## α-cristobalite SiO2(101) surface with 4.9 single silanol groups per nm², band of the Si-O stretch of O bonded to Mo and Si (mixed with the Mo-O stretch of O bonded to Mo and Si; one mode per cell) at the reacting site before the step O-MoOCl3* + H2S → O-MoOCl2(SH)* + HCl (earlier: MoOCl4 binds at O-H and loses Cl as HCl), cell area 1.6 nm²
rev-vdW-DF2 results
bond length averaged over the stretching bonds: 1.668 Å